Relaxed structures from a DFT study of NH2NH adsorbed on Ir(211) precovered with 1.6 (Cp) per nm²

They can include metastable forms and reference structures, such as a clean host or a free molecule. Learned potentials proposed many of the starting structures, and made any amorphous part.

A slab (C15H18Ir120N2), relaxed in rev-vdW-DF2 with the first 60 atoms held:
155
Lattice="13.643 0 0 -2.7286 13.3674 0 0 0 25" pbc="T T F"
Ir 6.822 0 6
Ir -0.273 1.337 6
Ir 6.276 2.674 6
Ir -0.819 4.01 6
Ir 5.73 5.347 6
Ir -1.364 6.684 6
Ir 5.184 8.02 6
Ir -1.91 9.357 6
Ir 4.639 10.694 6
Ir -2.456 12.031 6
Ir 2.183 0.446 6.788
Ir 8.732 1.782 6.788
Ir 1.637 3.119 6.788
Ir 8.186 4.456 6.788
Ir 1.091 5.792 6.788
Ir 7.64 7.129 6.788
Ir 0.546 8.466 6.788
Ir 7.094 9.803 6.788
Ir 0 11.139 6.788
Ir 6.549 12.476 6.788
Ir 11.187 0.891 7.575
Ir 4.093 2.228 7.575
Ir 10.642 3.565 7.575
Ir 3.547 4.901 7.575
Ir 10.096 6.238 7.575
Ir 3.002 7.575 7.575
Ir 9.55 8.912 7.575
Ir 2.456 10.248 7.575
Ir 9.004 11.585 7.575
Ir 1.91 12.922 7.575
Ir 0 0 8.363
Ir 6.549 1.337 8.363
Ir -0.546 2.674 8.363
Ir 6.003 4.01 8.363
Ir -1.091 5.347 8.363
Ir 5.457 6.684 8.363
Ir -1.637 8.02 8.363
Ir 4.912 9.357 8.363
Ir -2.183 10.694 8.363
Ir 4.366 12.031 8.363
Ir 9.004 0.446 9.151
Ir 1.91 1.782 9.151
Ir 8.459 3.119 9.151
Ir 1.364 4.456 9.151
Ir 7.913 5.792 9.151
Ir 0.819 7.129 9.151
Ir 7.367 8.466 9.151
Ir 0.273 9.803 9.151
Ir 6.822 11.139 9.151
Ir -0.273 12.476 9.151
Ir 4.366 0.891 9.938
Ir 10.914 2.228 9.938
Ir 3.82 3.565 9.938
Ir 10.369 4.901 9.938
Ir 3.274 6.238 9.938
Ir 9.823 7.575 9.938
Ir 2.729 8.912 9.938
Ir 9.277 10.248 9.938
Ir 2.183 11.585 9.938
Ir 8.732 12.922 9.938
Ir 6.795 0.003 10.722
Ir 13.346 1.336 10.726
Ir 6.256 2.674 10.723
Ir 12.8 4.007 10.729
Ir 5.703 5.337 10.734
Ir 12.255 6.67 10.722
Ir 5.157 8.015 10.719
Ir 11.708 9.354 10.713
Ir 4.609 10.682 10.716
Ir 11.161 12.031 10.713
Ir 2.159 0.45 11.46
Ir 8.71 1.791 11.481
Ir 1.619 3.123 11.477
Ir 8.17 4.441 11.48
Ir 1.074 5.775 11.477
Ir 7.617 7.113 11.453
Ir 0.515 8.455 11.458
Ir 7.059 9.793 11.452
Ir -0.029 11.137 11.453
Ir 6.517 12.478 11.461
Ir 11.2 0.905 12.284
Ir 4.104 2.229 12.324
Ir 10.642 3.572 12.292
Ir 3.549 4.891 12.288
Ir 10.108 6.239 12.313
Ir 3.009 7.558 12.278
Ir 9.551 8.904 12.252
Ir 2.447 10.277 12.287
Ir 9.01 11.58 12.256
Ir 1.915 12.927 12.277
Ir 6.553 1.342 13.107
Ir -0.543 2.677 13.126
Ir 6.01 4.015 13.138
Ir -1.085 5.345 13.128
Ir 5.456 6.682 13.135
Ir 11.997 8.017 13.115
Ir 11.452 10.69 13.125
Ir 4.374 12.019 13.094
Ir 10.913 13.364 13.146
Ir 4.904 9.353 13.152
Ir 8.994 0.405 13.762
Ir 1.881 1.747 13.766
Ir 7.876 5.824 13.763
Ir 0.772 7.156 13.76
Ir 7.301 8.462 13.77
Ir 0.249 9.799 13.775
Ir 6.797 11.121 13.775
Ir -0.325 12.451 13.753
Ir 8.407 3.1 13.914
Ir 1.3 4.45 13.907
Ir 9.73 7.599 14.539
Ir 2.624 8.887 14.487
Ir 8.646 12.848 14.498
Ir 4.32 0.84 14.565
Ir 10.846 2.166 14.56
Ir 3.732 3.532 14.564
Ir 10.281 4.919 14.561
Ir 3.179 6.263 14.558
Ir 9.186 10.247 14.555
Ir 2.145 11.53 14.637
C 8.621 3.147 16.098
C 1.481 4.51 16.085
N 9.8 8.982 16.09
H 11.782 9.102 16.07
H 4.512 12.516 16.175
C 3.431 12.589 16.277
C 5.424 0.505 16.366
C 9.718 2.164 16.391
C 2.564 3.515 16.374
C 9.242 4.482 16.39
C 2.118 5.837 16.383
H 7.622 2.949 16.507
H 0.477 4.316 16.482
C 4.031 0.164 16.594
C 1.243 12.044 16.645
H 5.915 1.419 16.708
H 2.322 2.509 16.715
C 10.944 2.873 16.656
C 3.799 4.203 16.66
C 10.648 4.316 16.657
H 8.647 5.325 16.745
C 3.52 5.651 16.659
H 1.531 6.685 16.736
C 2.581 11.519 16.724
H 9.505 1.157 16.753
H 9.074 8.842 16.799
N 11.043 9.207 16.779
H 0.35 11.492 16.933
H 11.059 10.194 17.07
H 2.896 10.554 17.117
H 3.325 0.77 17.163
H 11.813 2.448 17.162
H 4.65 3.773 17.189
H 11.277 5.05 17.162
H 4.161 6.373 17.165

A slab (C15H18Ir120N2), relaxed in rev-vdW-DF2 with the first 60 atoms held:
155
Lattice="13.643 0 0 -2.7286 13.3674 0 0 0 25" pbc="T T F"
Ir 6.822 0 6
Ir -0.273 1.337 6
Ir 6.276 2.674 6
Ir -0.819 4.01 6
Ir 5.73 5.347 6
Ir -1.364 6.684 6
Ir 5.184 8.02 6
Ir -1.91 9.357 6
Ir 4.639 10.694 6
Ir -2.456 12.031 6
Ir 2.183 0.446 6.788
Ir 8.732 1.782 6.788
Ir 1.637 3.119 6.788
Ir 8.186 4.456 6.788
Ir 1.091 5.792 6.788
Ir 7.64 7.129 6.788
Ir 0.546 8.466 6.788
Ir 7.094 9.803 6.788
Ir 0 11.139 6.788
Ir 6.549 12.476 6.788
Ir 11.187 0.891 7.575
Ir 4.093 2.228 7.575
Ir 10.642 3.565 7.575
Ir 3.547 4.901 7.575
Ir 10.096 6.238 7.575
Ir 3.002 7.575 7.575
Ir 9.55 8.912 7.575
Ir 2.456 10.248 7.575
Ir 9.004 11.585 7.575
Ir 1.91 12.922 7.575
Ir 0 0 8.363
Ir 6.549 1.337 8.363
Ir -0.546 2.674 8.363
Ir 6.003 4.01 8.363
Ir -1.091 5.347 8.363
Ir 5.457 6.684 8.363
Ir -1.637 8.02 8.363
Ir 4.912 9.357 8.363
Ir -2.183 10.694 8.363
Ir 4.366 12.031 8.363
Ir 9.004 0.446 9.151
Ir 1.91 1.782 9.151
Ir 8.459 3.119 9.151
Ir 1.364 4.456 9.151
Ir 7.913 5.792 9.151
Ir 0.819 7.129 9.151
Ir 7.367 8.466 9.151
Ir 0.273 9.803 9.151
Ir 6.822 11.139 9.151
Ir -0.273 12.476 9.151
Ir 4.366 0.891 9.938
Ir 10.914 2.228 9.938
Ir 3.82 3.565 9.938
Ir 10.369 4.901 9.938
Ir 3.274 6.238 9.938
Ir 9.823 7.575 9.938
Ir 2.729 8.912 9.938
Ir 9.277 10.248 9.938
Ir 2.183 11.585 9.938
Ir 8.732 12.922 9.938
Ir 13.346 1.322 10.725
Ir 6.249 2.664 10.718
Ir 12.797 4.003 10.716
Ir 5.705 5.342 10.709
Ir 12.245 6.684 10.717
Ir 5.155 8.028 10.716
Ir 11.706 9.358 10.726
Ir 4.619 10.692 10.723
Ir 11.167 12.026 10.73
Ir 4.07 13.36 10.73
Ir 2.166 0.429 11.479
Ir 8.717 1.769 11.457
Ir 1.611 3.104 11.454
Ir 8.155 4.445 11.458
Ir 1.055 5.787 11.45
Ir 7.607 7.129 11.459
Ir 0.511 8.468 11.455
Ir 7.064 9.811 11.481
Ir -0.023 11.147 11.48
Ir 6.534 12.466 11.478
Ir 3.554 4.892 12.247
Ir 11.197 0.894 12.325
Ir 4.1 2.22 12.305
Ir 10.642 3.561 12.274
Ir 10.096 6.211 12.289
Ir 3.005 7.565 12.27
Ir 9.555 8.928 12.281
Ir 2.463 10.273 12.283
Ir 9.003 11.594 12.287
Ir 1.912 12.924 12.287
Ir 6.558 1.339 13.136
Ir -0.535 2.676 13.11
Ir 5.999 4.009 13.111
Ir -1.086 5.352 13.095
Ir 5.444 6.683 13.097
Ir 11.996 8.016 13.142
Ir 4.9 9.364 13.146
Ir -2.18 10.697 13.131
Ir 4.367 12.035 13.128
Ir -2.725 13.363 13.13
Ir 8.968 0.471 13.768
Ir 1.886 1.814 13.768
Ir 8.405 3.122 13.757
Ir 1.328 4.462 13.766
Ir 7.885 5.79 13.78
Ir 0.799 7.118 13.777
Ir 7.331 8.422 13.76
Ir 0.247 9.754 13.762
Ir 6.761 11.121 13.903
Ir -0.332 12.466 13.912
Ir 3.728 3.596 14.547
Ir 3.199 6.254 14.542
Ir 9.716 7.558 14.491
Ir 2.633 8.868 14.5
Ir 4.289 0.893 14.555
Ir 10.865 2.26 14.562
Ir 10.315 4.938 14.637
Ir 9.198 10.187 14.561
Ir 2.107 11.523 14.564
Ir 8.638 12.915 14.563
C 6.95 11.14 16.084
C -0.128 12.517 16.094
H -0.75 4.98 16.158
H 5.245 6.209 16.171
C 11.774 3.012 16.349
N 4.474 4.288 16.263
C 11.931 4.482 16.264
N 4.334 5.733 16.272
C 3.231 0.481 16.382
H 5.476 4.07 16.361
C 8.056 10.17 16.382
C 0.963 11.527 16.389
C 7.556 12.479 16.373
H 5.948 10.925 16.478
H -1.13 12.318 16.494
C 10.364 2.763 16.598
C 4.636 0.305 16.652
H 2.646 1.334 16.73
H 12.601 2.371 16.663
C 9.713 4.101 16.654
C 10.727 5.12 16.721
H 7.851 9.159 16.736
H 0.74 10.52 16.744
C 9.273 10.89 16.659
C 2.193 12.227 16.659
C 8.962 12.332 16.659
H 6.939 13.311 16.711
H 8.676 4.248 16.951
H 3.873 6.032 17.14
H 10.632 6.131 17.112
H 5.268 1.032 17.163
H 9.972 1.925 17.175
H 10.143 10.475 17.17
H 3.057 11.801 17.171
H 9.575 13.063 17.188

A slab (C15H18Ir120N2), relaxed in rev-vdW-DF2 with the first 60 atoms held:
155
Lattice="13.643 0 0 -2.7286 13.3674 0 0 0 25" pbc="T T F"
Ir 6.822 0 6
Ir -0.273 1.337 6
Ir 6.276 2.674 6
Ir -0.819 4.01 6
Ir 5.73 5.347 6
Ir -1.364 6.684 6
Ir 5.184 8.02 6
Ir -1.91 9.357 6
Ir 4.639 10.694 6
Ir -2.456 12.031 6
Ir 2.183 0.446 6.788
Ir 8.732 1.782 6.788
Ir 1.637 3.119 6.788
Ir 8.186 4.456 6.788
Ir 1.091 5.792 6.788
Ir 7.64 7.129 6.788
Ir 0.546 8.466 6.788
Ir 7.094 9.803 6.788
Ir 0 11.139 6.788
Ir 6.549 12.476 6.788
Ir 11.187 0.891 7.575
Ir 4.093 2.228 7.575
Ir 10.642 3.565 7.575
Ir 3.547 4.901 7.575
Ir 10.096 6.238 7.575
Ir 3.002 7.575 7.575
Ir 9.55 8.912 7.575
Ir 2.456 10.248 7.575
Ir 9.004 11.585 7.575
Ir 1.91 12.922 7.575
Ir 0 0 8.363
Ir 6.549 1.337 8.363
Ir -0.546 2.674 8.363
Ir 6.003 4.01 8.363
Ir -1.091 5.347 8.363
Ir 5.457 6.684 8.363
Ir -1.637 8.02 8.363
Ir 4.912 9.357 8.363
Ir -2.183 10.694 8.363
Ir 4.366 12.031 8.363
Ir 9.004 0.446 9.151
Ir 1.91 1.782 9.151
Ir 8.459 3.119 9.151
Ir 1.364 4.456 9.151
Ir 7.913 5.792 9.151
Ir 0.819 7.129 9.151
Ir 7.367 8.466 9.151
Ir 0.273 9.803 9.151
Ir 6.822 11.139 9.151
Ir -0.273 12.476 9.151
Ir 4.366 0.891 9.938
Ir 10.914 2.228 9.938
Ir 3.82 3.565 9.938
Ir 10.369 4.901 9.938
Ir 3.274 6.238 9.938
Ir 9.823 7.575 9.938
Ir 2.729 8.912 9.938
Ir 9.277 10.248 9.938
Ir 2.183 11.585 9.938
Ir 8.732 12.922 9.938
Ir 13.345 1.332 10.722
Ir 6.247 2.671 10.715
Ir 12.8 4.004 10.72
Ir 5.702 5.346 10.718
Ir 12.259 6.68 10.716
Ir 5.156 8.019 10.735
Ir 11.707 9.351 10.723
Ir 4.619 10.689 10.723
Ir 11.16 12.027 10.723
Ir 4.067 13.352 10.721
Ir 2.161 0.442 11.449
Ir 8.156 4.45 11.444
Ir 8.702 1.77 11.459
Ir 1.61 3.12 11.461
Ir 1.065 5.798 11.488
Ir 7.614 7.132 11.453
Ir 0.516 8.446 11.486
Ir 7.071 9.806 11.478
Ir -0.02 11.131 11.453
Ir 6.521 12.456 11.482
Ir 11.199 0.873 12.279
Ir 4.092 2.232 12.273
Ir 10.646 3.575 12.273
Ir 3.55 4.904 12.317
Ir 10.098 6.249 12.255
Ir 3.003 7.566 12.284
Ir 9.559 8.922 12.309
Ir 2.467 10.233 12.28
Ir 9.004 11.581 12.282
Ir 1.903 12.952 12.294
Ir 6.549 1.34 13.091
Ir 13.095 2.659 13.149
Ir 6.008 4.017 13.11
Ir 12.545 5.343 13.11
Ir 5.465 6.683 13.143
Ir 11.999 8.023 13.111
Ir 4.914 9.356 13.124
Ir -2.183 10.703 13.124
Ir 4.361 12.024 13.146
Ir -2.726 13.356 13.137
Ir 8.964 0.477 13.761
Ir 1.857 1.758 13.753
Ir 8.436 3.123 13.774
Ir 1.33 4.423 13.769
Ir 7.874 5.767 13.767
Ir 7.36 8.427 13.767
Ir 0.23 9.829 13.762
Ir -0.296 12.47 13.774
Ir 0.756 7.126 13.927
Ir 6.761 11.127 13.906
Ir 10.809 2.231 14.499
Ir 10.299 4.855 14.543
Ir 2.081 11.56 14.492
Ir 4.332 0.84 14.636
Ir 3.775 3.516 14.557
Ir 3.191 6.206 14.557
Ir 9.743 7.51 14.555
Ir 2.642 8.94 14.558
Ir 9.203 10.218 14.554
Ir 8.635 12.947 14.559
C 0.976 7.198 16.104
C 6.965 11.16 16.09
H 6.69 1.831 16.182
C 5.609 1.903 16.28
N 10.596 7.135 16.317
C 4.878 3.188 16.362
H 12.015 5.621 16.374
N 10.992 5.738 16.354
C 2.062 6.199 16.381
C 1.621 8.525 16.394
C 8.065 10.181 16.38
C 7.582 12.497 16.384
H 11.434 7.707 16.486
H 5.963 10.952 16.486
C 3.417 1.363 16.639
C 3.483 2.851 16.588
C 3.303 6.886 16.647
H -0.001 7.018 16.575
C 4.754 0.835 16.726
H 5.376 4.104 16.686
H 1.824 5.196 16.732
C 3.027 8.334 16.651
H 7.86 9.167 16.727
C 9.289 10.893 16.651
C 8.988 12.335 16.655
H 6.984 13.338 16.737
H 1.042 9.374 16.761
H 2.52 0.813 16.918
H 2.336 13.237 17.12
H 2.777 3.459 17.156
H 10.577 5.286 17.178
H 4.165 6.454 17.158
H 3.675 9.053 17.151
H 10.156 10.473 17.162
H 9.617 13.067 17.162

A slab (C15H18Ir120N2), relaxed in rev-vdW-DF2 with the first 60 atoms held:
155
Lattice="13.643 0 0 -2.7286 13.3674 0 0 0 25" pbc="T T F"
Ir 6.822 0 6
Ir -0.273 1.337 6
Ir 6.276 2.674 6
Ir -0.819 4.01 6
Ir 5.73 5.347 6
Ir -1.364 6.684 6
Ir 5.184 8.02 6
Ir -1.91 9.357 6
Ir 4.639 10.694 6
Ir -2.456 12.031 6
Ir 2.183 0.446 6.788
Ir 8.732 1.782 6.788
Ir 1.637 3.119 6.788
Ir 8.186 4.456 6.788
Ir 1.091 5.792 6.788
Ir 7.64 7.129 6.788
Ir 0.546 8.466 6.788
Ir 7.094 9.803 6.788
Ir 0 11.139 6.788
Ir 6.549 12.476 6.788
Ir 11.187 0.891 7.575
Ir 4.093 2.228 7.575
Ir 10.642 3.565 7.575
Ir 3.547 4.901 7.575
Ir 10.096 6.238 7.575
Ir 3.002 7.575 7.575
Ir 9.55 8.912 7.575
Ir 2.456 10.248 7.575
Ir 9.004 11.585 7.575
Ir 1.91 12.922 7.575
Ir 0 0 8.363
Ir 6.549 1.337 8.363
Ir -0.546 2.674 8.363
Ir 6.003 4.01 8.363
Ir -1.091 5.347 8.363
Ir 5.457 6.684 8.363
Ir -1.637 8.02 8.363
Ir 4.912 9.357 8.363
Ir -2.183 10.694 8.363
Ir 4.366 12.031 8.363
Ir 9.004 0.446 9.151
Ir 1.91 1.782 9.151
Ir 8.459 3.119 9.151
Ir 1.364 4.456 9.151
Ir 7.913 5.792 9.151
Ir 0.819 7.129 9.151
Ir 7.367 8.466 9.151
Ir 0.273 9.803 9.151
Ir 6.822 11.139 9.151
Ir -0.273 12.476 9.151
Ir 4.366 0.891 9.938
Ir 10.914 2.228 9.938
Ir 3.82 3.565 9.938
Ir 10.369 4.901 9.938
Ir 3.274 6.238 9.938
Ir 9.823 7.575 9.938
Ir 2.729 8.912 9.938
Ir 9.277 10.248 9.938
Ir 2.183 11.585 9.938
Ir 8.732 12.922 9.938
Ir 6.799 0.001 10.719
Ir 13.343 1.341 10.725
Ir 6.253 2.674 10.722
Ir 12.803 4.006 10.732
Ir 5.703 5.335 10.73
Ir 12.255 6.673 10.725
Ir 5.157 8.017 10.718
Ir 11.703 9.348 10.716
Ir 4.614 10.686 10.714
Ir 11.159 12.028 10.715
Ir 2.156 0.451 11.455
Ir 8.706 1.786 11.483
Ir 1.617 3.126 11.48
Ir 8.168 4.439 11.476
Ir 1.074 5.775 11.48
Ir 7.618 7.118 11.452
Ir 0.513 8.45 11.457
Ir 7.066 9.798 11.453
Ir -0.033 11.135 11.457
Ir 6.522 12.48 11.462
Ir 11.196 0.893 12.321
Ir 4.106 2.232 12.313
Ir 10.646 3.555 12.288
Ir 3.551 4.895 12.292
Ir 10.109 6.225 12.284
Ir 3.012 7.563 12.282
Ir 9.54 8.938 12.29
Ir 2.461 10.253 12.257
Ir 9.002 11.59 12.272
Ir 1.915 12.927 12.251
Ir 0.002 0.003 13.11
Ir 6.545 1.341 13.12
Ir -0.541 2.677 13.138
Ir 6.008 4.013 13.131
Ir -1.087 5.345 13.128
Ir 5.453 6.681 13.122
Ir 11.999 8.026 13.142
Ir 4.908 9.346 13.145
Ir -2.179 10.69 13.097
Ir 4.362 12.019 13.124
Ir 8.978 0.409 13.769
Ir 1.891 1.738 13.764
Ir 7.87 5.819 13.757
Ir 0.779 7.164 13.764
Ir 7.339 8.457 13.771
Ir 0.244 9.808 13.775
Ir 6.768 11.117 13.753
Ir -0.323 12.459 13.77
Ir 8.397 3.112 13.908
Ir 1.309 4.448 13.911
Ir 4.294 0.835 14.544
Ir 9.721 7.551 14.491
Ir 2.619 8.94 14.498
Ir 10.826 2.196 14.565
Ir 3.745 3.513 14.564
Ir 10.274 4.926 14.562
Ir 3.183 6.266 14.555
Ir 9.236 10.195 14.635
Ir 2.102 11.55 14.555
Ir 8.692 12.872 14.562
H 6.83 0.191 15.975
C 8.58 3.174 16.09
C 1.51 4.498 16.094
N 2.214 12.962 16.081
H -2.041 11.128 16.178
C 10.522 11.223 16.273
C 9.666 2.182 16.378
C 2.606 3.516 16.39
C 9.214 4.501 16.386
C 2.13 5.834 16.384
C 9.815 12.523 16.354
H 7.577 2.975 16.491
H 0.507 4.294 16.491
C 8.323 10.727 16.644
C 8.415 12.213 16.593
H 13.059 0.063 16.673
H 9.428 1.178 16.728
H 2.391 2.508 16.746
C 10.9 2.873 16.659
C 3.831 4.224 16.659
C 10.617 4.32 16.661
H 8.626 5.35 16.737
C 3.535 5.667 16.656
H 1.535 6.678 16.735
C 9.649 10.174 16.726
N 3.469 13.247 16.728
H 1.516 12.818 16.816
H 7.416 10.192 16.921
H 9.941 9.203 17.123
H 3.849 12.351 17.065
H 11.754 2.442 17.186
H 4.698 3.8 17.168
H 11.253 5.044 17.172
H 4.168 6.399 17.158
H 7.731 12.835 17.173
